Simulation summary

r2SCAN+rVV10 predicts that the band of the umbrella of CH3 bonded to C (2 modes per cell) at the reacting site after the step O-HfCl3* + iPrOH → O-HfCl2(OiPr)* + HCl (earlier: HfCl4 binds at O-H and loses Cl as HCl) on α-cristobalite SiO2(101) surface with 4.9 single silanol groups per nm² (1.6 nm² per periodic cell) (remark: not checked against measurements; the product may have lower forms) has an out-of-plane IR intensity per cell of 7.8 km/mol.
r2SCAN-D4 on a saddle from the learned potential OrbMol-v2 predicts that the vapor-phase ligand metathesis of VOCl3 with Al(C2H5)3 giving VO(C2H5)Cl2 and Al(C2H5)2Cl (remark: not checked against measurements; DFT didn't confirm this saddle) has an electronic energy of the transition state for step 2 of 2 on the singlet pathway relative to the separated reactants of -49.3 kJ mol⁻¹.
G0W0@ωB97X-D3(BJ)//ωB97X-D3(BJ) predicts that gaseous CH3C≡CH (name: propyne) has an EB of occupied level 1 (numbered from the HOMO, degenerate levels grouped) of 10.6 eV, an EB of occupied level 2 (numbered from the HOMO, degenerate levels grouped) of 15.3 eV, an EB of occupied level 3 (numbered from the HOMO, degenerate levels grouped) of 15.7 eV and an EB of occupied level 4 (numbered from the HOMO, degenerate levels grouped) of 18.0 eV.
r2SCAN+rVV10 gives a single cobalt adatom on Mo(110) whose surface layer is a quarter Ge (remark: the added element's arrangement is assumed) a minimum adatom–Mo distance at the TS of the lowest-barrier hop of 2.31 Å, a transition-state height above the clean surface's topmost atom, for the lowest-barrier hop of 1.63 Å, a q_Bader at the saddle point of the easiest hop of -0.07 e and an absolute value of the Hirshfeld-projected spin moment on the adatom, easiest-hop TS of 2.00 μ_B.
LC-ωPBE-D3(BJ)/SMD//B3LYP-D4 gives the aqueous cleavage of the Si-O bond of Si-OH at a corner of the cube Si8O12, whose other corners bear H (a cluster model of SiO2) by HF (3 additional explicit water molecules, 1 M etchant, associative mechanism) (remark: this method missed its lab check; in ωB97M-V/SMD it lies below a neighboring minimum, so is no barrier from that side) a ΔG(separated reactants → Si-O cleavage TS3) at 25 °C of 49.7 kJ mol⁻¹.
r2SCAN ΔSCF gives a Ga atom (with a share of the trapped electrons; neighbours O at 1.89, 1.89 and 1.94 Å; nearest metal Ga at 2.49 Å; 4.55 Å from the defect) at an O vacancy holding one H (charge -1; as H on metal; the missing O was bonded to 3 Ga; nearest metals Ga at 1.6 Å, Ga at 1.8 Å, Ga at 2.5 Å, Ga at 3.4 Å and Ga at 3.6 Å) in amorphous oxide of In and Ga in the atomic ratio 1:5 (remark: not checked against measurements; a learned potential made the glass; metals trap two of the electrons, and in HSE06 such forms are almost never as stable as charge +1; without the cell's charged background, about 0.2 eV higher per unit of positive charge) a core-electron binding energy shift ΔCEBE of Ga 2p from the Ga mean in the defect-free film of -0.49 eV.
optB86b-vdW on r2SCAN geometries gives Be solute in W (Im-3m) (remark: the same calculation in r2SCAN missed its lab check on differences between solutes) an equilibrium activation enthalpy of vacancy-assisted diffusion, with its most stable site as the zero of energy of 4.97 eV.
HSE06 predicts that La on Hf's site next to interstitial Cu in monoclinic HfO2 (P21/c) (net spin 1 μB at charge +1 and 0 μB at charge 0) (remark: one vibration describes it poorly; the host also self-traps holes; such values missed their lab check) has an emission linewidth at 0 K for hole capture by the 0 charge state of 0.46 eV.
ωB97M-V//r2SCAN+rVV10 predicts that ZnEt2 adsorbed on bare monoclinic ZrO2(001) (adsorbed as the whole molecule, 0.93 per square nanometre) (remark: not checked against measurements; the surface is metastable, as it has a lower form) has an adsorption energy E_ads (negative = exothermic) of -1.89 eV.
HSE06 gives silicon on the lanthanum site in A-type La2O3 (charge 0, spin 1/2, about Cs symmetry, nucleus: La with 7 O at 2.33 to 2.76 Å, 3.86 Å from the atom with the most spin, mean of 2 alike) (remark: this charge is never the stable one; probably depends on the cell's size) an integrated spin magnetization in the atom's Voronoi volume of 0.005 electrons, an atomic d spin population ρd (PAW sphere) of 0.003 electrons and a f component of the site's PAW-sphere spin magnetisation of 0.002 electrons.
r2SCAN predicts that As on Ga's site at the P core of the 30° Shockley partial in GaP (F-43m) (Burgers vector 1/6⟨112⟩, line along ⟨110⟩, glide plane (111), core structure: glide set, with its core atoms paired along the line, one defect per 15.4 Å of line) has a nearest-neighbor distance of As at the dislocation core, charge state 0 of 2.42 Å, a Loewdin partial charge of the arsenic atom at the dislocation core, for overall defect charge 0 of 0.24 e, a lowest-energy site to core center distance (q = 0) of 1.6 Å and a ΔV/V (Voronoi) of its most favorable site in the clean core (q = 0) of 9.5 %.
r2SCAN+rVV10//rev-vdW-DF2 gives the reaction SiH4* → SiH3* + H* on Ir(211) precovered with 1.6 acac per nm² (1.82 nm² cell, acac: acetylacetonate) (remark: the same calculation in rev-vdW-DF2 missed its lab check on clean surfaces' barriers; the layer has a lower arrangement that the search missed; counts from the reactant's rearranged layer; the search may have missed a lower arrangement of the layer; the saddle is mainly another motion than the bond's breaking; further bonds break past the saddle) a transition-state energy relative to the gas-phase reactant of 0.08 eV.
HSE06 gives V_In with 3 added H near the a-HfO2/a-In2O3 interface (3.0 angstroms inside the In2O3 (amorphous) from interface 1) (remark: one site in one model) a net magnetic moment (spin only) in charge state 0 of 0.00 μ_B.
DD-r2SCAN gives vanadium on the yttrium site in cubic Y2O3 (Ia-3) (6-fold O-coordinated Y site, mean distance 2.28 Å, total magnetic moment 1 μB for q = +3 and 0 μB for q = +2) (remark: the host also self-traps holes; such barriers missed their lab check, and real ones can be far lower) a classical hole trapping barrier from configuration-coordinate potential energy curves, defect charge +2 before capture of 0.02 eV and a Marcus barrier for hole capture in charge state +2 of 0.02 eV.
PBE0-D3(BJ)/SMD//B3LYP-D4 gives the aqueous cleavage of the Si-O bond of Si(OSiH3)2(O⁻)-OSiH3 (a cluster model of SiO2 in an alkali) by water (helped by H3PO4) (3 additional explicit water molecules, 1 M etchant, associative mechanism) (remark: this method missed its lab check; the change with temperature is unreliable) a log10 of the reaction rate per bond in 1/s from the Eyring equation at 80 °C with 1 M etchant of 4.3 and a log10 of the reaction rate per bond in 1/s from the Eyring equation at 160 °C with 1 M etchant of 5.6.
r2SCAN predicts that the H-O interstitial pair in RuAl (Pm-3m) (CsCl structure type, 108 lattice sites, pair separation 3.95 Å, no common host nearest neighbours, H with 2 Ru and 2 Al nearest neighbours, O with 2 Al nearest neighbours) has a V_rel(pair) − ΣV_rel(isolated defects) of -0.1 Å³, a maximum host-atom displacement of 0.32 Å, a net Bader charge of hydrogen of -0.52 e, a shortest H-Ru interatomic distance of 1.68 Å, a net Bader charge of oxygen of -1.42 e and a shortest O-Al interatomic distance of 1.80 Å.
HSE06 on r2SCAN+rVV10 geometries predicts that Sr:Hf0.5Zr0.5O2 in the antipolar Pbca phase, 3.12 cation% Sr, with compensating V_O on 1.56% of O sites (-1% biaxial strain relative to the polar phase's (111) plane, lowest-energy orientation for this phase, one Zr16Hf15SrO63 SQS cell) (remark: not checked against measurements) has an energy of the highest filled state with respect to the polar Pca2_1 film's, with the anions as the alignment reference of -0.12 eV and a conduction band minimum relative to that of the polar Pca21 film (aligned at the anions) of 0.32 eV.
PBEsol predicts that the band of the bend of CH bonded to two C and Hf (the 2nd highest in wavenumber of 6 such; one mode per cell) at the reacting site after the step HfCp(NMe2)3 → Hf(C5H5)(NMe2)2* + NMe2* on bare Si(100), with buckled dimers (p(2×2)) (1.2 nm² cell) (remark: the product may have lower forms) has a harmonic wavenumber of 1231 cm⁻¹.
HSE06 predicts that interstitial O near the interface of monoclinic ZrO2(001) on amorphous SiO2 (2.4 Å into the monoclinic ZrO2 from interface 1, bonded to 1 O at charge +2, bonded to 1 Si + 1 Zr at charge -2, Fermi level at the VBM of monoclinic ZrO2, against O2 molecules) (remark: one site in one model; the defect moves or rebonds away from this site; not checked against measurements) has a formation energy, charge state +1 of -0.14 eV, a formation energy, charge state 0 of 0.93 eV, a formation energy, charge state -1 of 3.42 eV and a formation energy, charge state -2 of 5.43 eV.
PBE0-D3(BJ)/SMD//B3LYP-D4 with no outer waters gives the reaction of [Ir(H2O)6]³⁺ with CH2N5⁻ in water to give [Ir(CH3N5)(OH)(H2O)4]²⁺ and H2O (ligand, in any protonation state: 5-aminotetrazolate) (remark: the same calculation in ωB97M-V/SMD missed its lab check; the method's mean absolute error on like measurements is 10.0 log units) a log10 of the stability constant at 25 °C of 24.5.
ωB97M-V/C-PCM//B3LYP-D4 predicts that SiGe etching by aqueous OH⁻ plus N(CH3)4⁺ (cluster GeH2(OH)-SiH3, Ge-Si bond broken) (associative route in 1 M pre-associated etchant with 3 extra explicit solvent waters) (remark: this method missed its lab check) has a Gibbs free energy of the reactant complex relative to the separated reactants at 25 °C of 1.7 kJ mol⁻¹, a first transition-state free energy with respect to infinitely separated reactants (germanium–oxygen bond formation and hydrogen transfer, 25 °C) of 28.2 kJ mol⁻¹, a ΔG of the first intermediate (adduct) vs. separated reactants at 25 °C of 24.4 kJ mol⁻¹, a G_rel(TS2) at 25 °C (Ge–Si bond rupture, isolated reactants = 0) of 75.4 kJ mol⁻¹, a relative free energy of the bond-cleaved second intermediate bearing a new group on its center (25 °C, sum of isolated reactants set to zero) of 54.3 kJ mol⁻¹ and a free energy of the H-transfer transition state TS3 relative to the isolated reactants at 25 °C of 69.9 kJ mol⁻¹.
r2SCAN+rVV10 gives the etch step *TaOCl + *Cl → TaOCl2(g) (the Ta is an adatom, and takes Cl from the terrace) on Ta(110) with 4.9 Cl per nm² on its terrace (1.23 nm² cell) (remark: not checked against measurements) a ΔE‡ of 0.49 eV and a reverse activation barrier relative to an intermediate of 0.26 eV.
HISS predicts that a defect pair of a gallium vacancy defect and calcium on the gallium site in β-Ga2O3 (occupying the Ga(4 O, mean 1.84 Å) and Ga(6 O, mean 2.00 Å) sites, net magnetization 2 μB in charge state +2 and 1 μB in charge state +1, metastable configuration in charge states +2 and +1) (remark: one charge is never the lowest (negative U); the same atoms are lower as another defect; may be a broken-symmetry spin state) has a mass-weighted displacement ΔQ between charge states +2 and +1 of 2.64 amu^½ Å and a max. atomic displacement, +2/+1 of 0.21 Å.
r2SCAN+rVV10 with PBEsol's Born charges and ε∞ gives NaCl-type MgO supercell (16 f.u.) with 1 Al and 1 Li substituting for Mg (most stable ordering found, relaxed to zero stress, space group I4/mmm, pc axes ordered a ≤ b ≤ c, single domain at 0 K, clamped lattice) (remark: this method missed its lab check; r2SCAN+rVV10 misses the rise in permittivity seen in real (Be,Mg)O films) a Tr(ε_static)/3 of 10.1, an a-axis static dielectric constant of 10.1, a total (electronic + ionic) dielectric constant along b of 10.1 and a static dielectric tensor component εcc of 10.0.
PBEsol predicts that interstitial C atom in a symmetric Ru(0001)/amorphous Al2O3/Ru(0001) structure (N = 10.5×10¹³ cm⁻², 1.1 Å from the electrode's outermost plane at interface 1) (remark: one site in one model) has a number of electrons transferred from the defect to the electrode (Bader) of -0.56 and a Q_Bader(C) of -0.62 e.
harmonic transition-state theory on RPBE//rev-vdW-DF2 predicts that the reaction SiCl3CH3* → CH3* + SiCl3* on Si-terminated Mo5Si3(110) (remark: a lower path, on which other bonds change too, may exist; only an estimate, as no saddle converged) has a log10 of the reverse rate coefficient in s⁻¹ per surface site at 300 °C, for unit coverages of the reacting species of -2.3 and a log10 of the reaction probability per gas-surface collision at 300 °C of -22.4.
PBEsol on r2SCAN geometries predicts that Os migration by the vacancy mechanism in Cu (Fm-3m) (on Cu's site, paired with a vacancy of Cu) (remark: not checked against measurements) has a migration barrier in all three dimensions of 1.57 eV, a highest transition-state energy among the impurity hops, referenced to the ground-state impurity–vacancy complex of 1.57 eV and a solute–vacancy binding energy (positive = attractive) of 0.03 eV.
rev-vdW-DF2//r2SCAN+rVV10 gives the ligand transfer F* + SiI(CH3)3 → I* + SiF(CH3)3, which hands I to a top Li atom (originally bonded to 5 F) on LiF(100) facet (1.18 nm² slab cell) (remark: not checked against measurements) a reactant adsorption energy before reaction (negative means binding) of -0.27 eV, an energy of reaction from the isolated reactants to the adsorbed products, without desorption of 0.23 eV and an energy of reaction from isolated reactants to desorbed products, with the surface in its most stable structure found of 0.08 eV.
ωB97M-V/C-PCM//B3LYP-D4 predicts that the Ge–N bond-breaking step in wet etching of surface-oxidized germanium nitride by aqueous HF with H3O⁺ (GeF3-NH2 cluster) (associative route in 1 M pre-associated etchant with 3 extra explicit solvent waters) (remark: this method missed its lab check) has a Gibbs free energy barrier at 25 °C (largest rise from the reactants or any preceding minimum) of 108.3 kJ mol⁻¹ and a log10 of the pseudo-first-order Eyring rate constant per bond in s⁻¹ at 25 °C and 1 mol/L preassociated etchant of -6.2.
HSE06 on r2SCAN+rVV10 geometries predicts that polar orthorhombic (Pca21) HfO2 with Se on 3.12% of the anion sites (stress-free, Hf32O62Se2 cell, uniform polarization reversal with the polar and spacer layers swapping roles) (remark: not checked against measurements; may be too low, as this method's own top may lie elsewhere) has a switching barrier Eb of 48.7 meV per formula unit.
binary-encounter-Bethe (BEB) theory on G0W0 levels//ωB97X-D3(BJ) predicts that gaseous AsH2(OSiMe3) (name: (trimethylsiloxy)arsine) (remark: not checked against measurements) has an electron-impact total ionization cross section (TICS) at 70 eV of 19.2 Å², an electron-impact total ionization cross section (TICS) at 100 eV of 18.4 Å², an electron-impact total ionization cross section (TICS) at 200 eV of 14.3 Å², an electron-impact total ionization cross section (TICS) at 500 eV of 8.25 Å² and an electron-impact total ionization cross section (TICS) at 1000 eV of 4.96 Å².
r2SCAN predicts that BaTiO3 (P4mm) (tetragonal perovskite structure, in tension along [101], other stresses relaxed) (remark: this method missed its lab check; in r2SCAN the structure is unstable, or nearly so, even before it's strained; the functionals may not fail in the same way; earlier instabilities weren't tested; the crystal gives way abruptly) has an ideal tensile strength (first maximum of the true stress) of 8.97 GPa.